| Formula | Space group | Case | Functional | Remark | Result |
|---|---|---|---|---|---|
| monoclinic zirconium dioxide | - | cobalt-for-zirconium substitution, charge -2, spin 3/2, about C1 symmetry, nucleus: O with 2 Zr at 1.99 to 2.07 Å and 1 Co at 2.10 Å, 2.1 Å from the atom with the most spin | r2SCAN on HSE06 geometries | in a test radical the isotropic part was over 25% off the all-electron value | isotropic ¹⁷O hyperfine constant A_iso -13.9 MHz; anisotropic part b of the ¹⁷O hyperfine interaction (A∥ = a_iso + 2b) -2.54 MHz |
| polar orthorhombic hafnia | Pca2_1 | titanium-for-hafnium substitution, charge -2, spin 1, about C1 symmetry, nucleus: O with 2 Hf at 2.03 to 2.04 Å and 1 Ti at 2.15 Å, 2.15 Å from the atom with the most spin | DD-PBE0 on HSE06 geometries | the electron may be partly the host's own | isotropic ¹⁷O hyperfine constant A_iso 3.51 MHz; anisotropic part b of the ¹⁷O hyperfine interaction (A∥ = a_iso + 2b) 0.29 MHz; Voronoi atomic spin population ρ 0.033 electrons |
| HZO (HfZrO4) | Pc | lanthanum-for-hafnium substitution next to a titanium-for-hafnium substitution, polar orthorhombic phase, Hf and Zr in alternate (001) planes, charge 0, spin 1/2, about C1 symmetry, nucleus: O with 1 Hf at 2.13 Å, 1 Ti at 2.16 Å, 1 O at 2.23 Å and 1 Zr at 2.26 Å, with the most spin | hybrid DFT (HSE06) | a lower, rearranged state exists | isotropic ¹⁷O hyperfine constant A_iso -62.8 MHz; anisotropic part b of the ¹⁷O hyperfine interaction (A∥ = a_iso + 2b) -97.7 MHz; electric quadrupole interaction constant eQV_zz/h of O-17 -9.52 MHz; asymmetry of the EFG tensor 0.05; Voronoi atomic spin population ρ 0.622 electrons; s-orbital spin population in the atom's PAW sphere 0.012 electrons |
| periclase (magnesia) | - | aluminum-for-magnesium substitution next to a titanium-for-magnesium substitution, charge 0, spin 3/2, about C2v symmetry, nucleus: O with 1 Al at 1.91 Å, 4 Mg at 2.02 to 2.33 Å and 1 Ti at 2.23 Å, 2.23 Å from the atom with the most spin, mean of 2 alike | DD-PBE0 on HSE06 geometries | - | isotropic ¹⁷O hyperfine constant A_iso -2.85 MHz; anisotropic part b of the ¹⁷O hyperfine interaction (A∥ = a_iso + 2b) 0.99 MHz; electric quadrupole interaction constant eQV_zz/h of O-17 -1.72 MHz; Voronoi atomic spin population ρ 0.067 electrons |
| α-Al2O3 | R-3c | C on O's site next to C on O's site, charge -1, spin 1/2, about C1 symmetry, nucleus: O with 4 Al at 1.87 to 1.93 Å, 2.81 Å from the atom with the most spin | PBEsol on HSE06 geometries | - | isotropic ¹⁷O hyperfine constant A_iso -10.9 MHz; anisotropic part b of the ¹⁷O hyperfine interaction (A∥ = a_iso + 2b) -2.75 MHz; electric quadrupole interaction constant eQV_zz/h of O-17 2.05 MHz; Voronoi atomic spin population ρ 0.018 electrons |
| hafnon (hafnium orthosilicate) | - | fluorine-for-oxygen substitution next to a silicon-on-hafnium antisite, charge +2, spin 1/2, about C1 symmetry, nucleus: O with 1 Si at 1.64 Å and 2 Hf at 2.15 to 2.23 Å, 2.55 Å from the atom with the most spin | PBEsol on HSE06 geometries | - | isotropic ¹⁷O hyperfine constant A_iso -10.4 MHz; anisotropic part b of the ¹⁷O hyperfine interaction (A∥ = a_iso + 2b) -18.8 MHz; Voronoi atomic spin population ρ 0.118 electrons |
| β-Ga2O3 | C2/m | Ca on Ga's site next to Fe on Ga's site, charge -1, spin 5/2, on the Ga site with 6 O at a mean 2.00 Å and the Ga site with 6 O at a mean 2.00 Å, about C1 symmetry, nucleus: O with 1 Ga at 1.80 Å, 1 Fe at 1.88 Å and 1 Ca at 2.21 Å, 1.88 Å from the atom with the most spin | r2SCAN on HSE06 geometries | in a test radical the isotropic part was over 25% off the all-electron value | isotropic ¹⁷O hyperfine constant A_iso -18.2 MHz; anisotropic part b of the ¹⁷O hyperfine interaction (A∥ = a_iso + 2b) -1.82 MHz |
| α-quartz silicon dioxide | - | phosphorus-for-silicon substitution next to a zirconium-for-silicon substitution, charge 0, spin 1/2, about C1 symmetry, nucleus: O with 1 Si at 1.63 Å and 1 P at 1.64 Å, 1.64 Å from the atom with the most spin | DD-PBE0 on HSE06 geometries | this charge is never the stable one | isotropic ¹⁷O hyperfine constant A_iso -168 MHz; anisotropic part b of the ¹⁷O hyperfine interaction (A∥ = a_iso + 2b) -22.3 MHz; electric quadrupole interaction constant eQV_zz/h of O-17 -6.52 MHz; Voronoi atomic spin population ρ 0.142 electrons |